| Formula | System | Theory | Remark | Result |
|---|---|---|---|---|
| hydroxylated α-cristobalite SiO2(101) (single silanols, 4.9 OH/nm²) | reaction O-H* + Si(NMe2)4 → O-Si(NMe2)3* + HNMe2 (first ligand exchange), 1.63 nm² cell | RPBE//r2SCAN+rVV10 | r2SCAN+rVV10 missed its lab check on barriers | Ea (from the adsorbed state) 1.09 eV; ΔE‡ relative to separated reactants 1.47 eV; E(TS) − E(adsorbed products) 1.86 eV; overall barrier Eb (biggest climb from any state to a downstream state, up to and including desorption) 1.47 eV |
| β-Si3N4(10-10) with 4.5 NH2 and 4.5 NH per nm² | etch step (*N)2SiF2 + HCl(g) → (*N)SiClF2 + *NH (HCl breaking the Si-N back bond; once the site has reacted with 1 HF), 1.32 nm² cell | HSE06-D3(BJ)//r2SCAN+rVV10 | r2SCAN+rVV10 missed its lab check on barriers; a higher saddle may lie on the way; a proton is already shared or passed in the adsorbed state; the saddle covers only a later part of the step | energy barrier from the adsorbed reactants to the transition state 2.45 eV |
| otherwise clean 2×1 surface of fully strained Si0.5Ge0.5(001) on Si, in-plane strain −2.0% | reaction SH* → S* + H* (decomposition of an adsorbed fragment; the group's H moves to a surface Si atom that is two bonds from its site) at the two atoms of one dimer (Si-SH and Si-H), 2.36 nm² cell | rev-vdW-DF2//r2SCAN+rVV10 | r2SCAN+rVV10 missed its lab check on barriers; one random arrangement of the alloy; the reference surface relaxed to a lower form | ΔE‡ 0.58 eV; reverse reaction barrier 0.39 eV |
| Ge(111), with one H on each top Ge atom | etch step (*Ge)GeHF2 + HF(g) → *GeH + GeHF3(g) (HF breaking the last Ge-Ge back bond), 1.25 nm² cell | RPBE//r2SCAN+rVV10 | r2SCAN+rVV10 missed its lab check on barriers | energy barrier from the adsorbed reactants to the transition state 1.93 eV; E(TS) − E(separated reactants) 1.79 eV; E(TS) − E(adsorbed products) 1.76 eV |
| CdF2(111) | ligand transfer F* + TiCl4 → Cl* + TiFCl3, which hands Cl to a top Cd atom (originally bonded to 7 F), 1.50 nm² cell | HSE06-D3(BJ)//r2SCAN+rVV10 | r2SCAN+rVV10 missed its lab check on barriers; a higher saddle may lie on the way | intrinsic activation energy (relative to the adsorbed reactant) 0.64 eV; energy of the transition state relative to the isolated reactants -1.11 eV; reverse reaction barrier with the products still adsorbed 1.15 eV |
| bare GaAs(111)A-(2×2) | reaction Sb(CH3)3(g) → Sb(CH3)2* + CH3* (dissociative adsorption; Sb(CH3)2 goes to the Ga atom and CH3 to the As atom) at two bonded surface atoms (bare Ga and bare As), 1.66 nm² cell | r2SCAN+rVV10 | this method missed its lab check on barriers; a structure isn't fully relaxed | activation barrier from the adsorbed state 2.53 eV; apparent activation energy (TS relative to the separated reactants) 1.72 eV; reverse reaction barrier 1.97 eV |
| clean (111) surface of Al | reaction NH2* → NH* + H* (ligand's decomposition on a metal; following NH3 → NH2* + H), 1.10 nm² cell | RPBE//r2SCAN+rVV10 | not checked against measurements | ΔE‡ 1.30 eV; reverse reaction barrier 1.43 eV |
| hydroxylated m-HfO2(-111) with terminal and bridging OH coverages of 2.3 and 2.3 nm⁻², respectively | etch step HF(g) → F (on 1 Hf) + H (on 1 O), with the surface's H-O formed, and O-H parted (HF splitting its H-F bond, starting over Hf and O), 1.31 nm² cell | r2SCAN+rVV10 | not checked against measurements; no saddle was found | ΔE‡ relative to the initial state 0.00 eV |